compound; space group; case; experiment; theory; remark; result
VMo7(P2O7)8; P-1; -; -; r2SCAN+U; -; compression modulus 61 GPa
orthorhombic SrSbF5; Pbcm, no. 57; -; -; an estimate of Ce³⁺'s light (r2SCAN+U ΔSCF and a learned potential's force constants); -; "estimated Ce³⁺ Stokes shift 0.27 eV; estimated spectral width of each of the two luminescence bands of trivalent cerium at room temperature 202 meV"
tetragonal copper gallium aluminum sulfide Cu2GaAlS4; I-4, no. 82; -; -; DFT-HSE06; -; "computed smallest valence-to-conduction band separation at the same k-point 2.61 eV; computed band gap with SOC 2.61 eV"
Hg3TeS2; C2; neutral Hg vacancy, Hg-rich; -; r2SCAN+rVV10; -; formation energy E_f 1.68 eV
sphalerite-type CdSe; -; (110) facet; "CdSe (phase not stated): ionisation energy 6.62 eV (single crystal, (110) face, 1x1 surface); CdSe (wurtzite, P63mc): electron affinity 4.95 eV (300 K)"; DD-RSH-CAM, as a correction to r2SCAN+rVV10; -; "DD-RSH-CAM ionization potential 6.52 eV; DD-RSH-CAM electron affinity 4.44 eV"
chalcopyrite MgGeAs2; -; -; -; G₀W₀@r2SCAN; -; computed G₀W₀ quasiparticle band gap 1.59 eV
MgZr3O; Cmcm; -; -; DFT-PBEsol; -; formation energy from the elements -1.10 eV/atom
tetragonal magnesium cadmium zinc selenide MgCdZn2Se4; I-4, no. 82; -; -; DFT-HSE06; -; computed smallest valence-to-conduction band separation at the same k-point 2.47 eV
monoclinic Ni-Zn-In compound Ni6Zn3In; P21/m, no. 11; -; -; r2SCAN+rVV10; -; "shear modulus μ 66 GPa; Young's modulus of elasticity 177 GPa"
beta-Mn-type Pd3Ag2S; -; -; -; DFT-r2SCAN; -; V/N 16.1 Å^3/atom
Li3SbS4; Pmn21; (010) surface, atoms: as cut; -; HSE06, as a correction to r2SCAN+rVV10; -; "HSE06 depth of the valence band maximum below the vacuum level 6.41 eV; HSE06 electron affinity 3.07 eV"
Mg10Zn3Ga3; P-62m; -; -; DFT-r2SCAN; -; V/N 19.6 Å^3/atom
rhombohedral CaCN2; R-3m, no. 166; -; density 2.292 g/cm³ (293 K); r2SCAN+rVV10; -; "mass per unit volume 2.32 g/cm^3; E_compound − E_competing phases -451 meV per atom; E_coh per atom 5.94 eV/atom"
Y2AlGe3; Pnma; -; -; DFT-r2SCAN; -; compression modulus 78 GPa
rhombohedral titanium iridium boride Ti11IrB24; R-3m, no. 166; -; -; DFT-r2SCAN; -; formation energy from the elements -0.97 eV/atom
monoclinic Tb-Ir-Sn compound Tb2Ir2Sn; C2/c, no. 15; (010) facet; -; DFT-r2SCAN; -; WF 3.61 eV
tetragonal molybdenum antimonide Mo5Sb4; I4/m, no. 87; -; -; r2SCAN+rVV10; -; V/N 19.6 Å^3/atom
AgAlTe2; I-42d; -; -; r2SCAN+rVV10, without spin-orbit coupling, at 300 K; -; "electron DOS mass 0.14 m_0; hole density-of-states effective mass 0.60 m_0"
monoclinic LiCu7Ge8O8N8; Cm, no. 8; -; -; r2SCANh; -; "computed band gap with SOC 2.18 eV; mass per unit volume 5.14 g/cm^3; E_compound − E_competing phases 103 meV per atom"
tetragonal Ca-Tl-Bi compound CaTlBi2; P4/mmm, no. 123; hydrogen interstitial (H_i); -; DFT-r2SCAN; -; "interstitial hydrogen binding energy -0.83 eV; excess volume of the cell with one added H atom over the pristine cell 6.8 Å3; ΔM_tot of the cell on adding one H atom 0.00 Bohr magnetons"
Sc2SCl2; R-3m; -; -; DFT-r2SCAN; -; net magnetization 0.00 μB per atom
MgSiAsP; I212121; -; -; r2SCAN+rVV10; -; formation energy from the elements -0.46 eV/atom
monoclinic MgRu15C64O64; C2/m, no. 12; -; -; r2SCAN+rVV10; -; "mass per unit volume 2.53 g/cm^3; E_compound − E_competing phases 282 meV per atom; E_coh per atom 6.08 eV/atom"
hexagonal lithium tantalum nitride LiTa2N3; P63/mcm, no. 193; -; -; DFT-r2SCAN; -; net magnetization 0.00 μB per atom
cubic thallium titanium oxide Tl2Ti2O7; Fd-3m, no. 227; -; -; DFT-r2SCAN; -; formation energy from the elements -2.09 eV/atom
In2O(PO4); P-1; -; -; DFT-r2SCAN; -; net magnetization 0.00 μB per atom
tetragonal Zr-Mn-Ni compound ZrMn4Ni15; P4/mmm, no. 123; -; -; DFT-r2SCAN; the magnetic order is undecided; "maximum atomic magnetic moment μ_max 3.61 Bohr magnetons; net magnetization 1.12 T; magnitude of the spin polarisation of the Fermi-level density of states 38 %; magnetic energy difference ΔE = E_other − E_FM (lowest-energy other order) 2 meV per magnetic atom"
monoclinic Sr2Mg(BO3)2; C2/m, no. 12; -; -; DFT-r2SCAN; -; "mass per unit volume 4.23 g/cm^3; E_compound − E_competing phases -27 meV per atom; E_coh per atom 6.21 eV/atom"
hexagonal Hf-Pt-Al compound HfPtAl; P-62m, no. 189; (11-21) facet; -; RPBE; on the PtAl side of (11−21), with the saddle 0.39 eV below the gas; activation barrier E_a for dissociating gaseous CO on the surface, calculated with the RPBE functional 0.00 eV
rhombohedral CdAlAsSe; R3m, no. 160; neutral selenium monovacancy (VSe); -; DFT-r2SCAN; -; ΔM_tot per vacancy 0.00 Bohr magnetons
1T-ZrSe2; -; -; -; r2SCAN+rVV10; -; formation energy from the elements -1.57 eV/atom
tetragonal V2O(PO4); -; neutral oxygen monovacancy (v_O); -; DFT-r2SCAN; -; ΔM_tot per vacancy 0.00 Bohr magnetons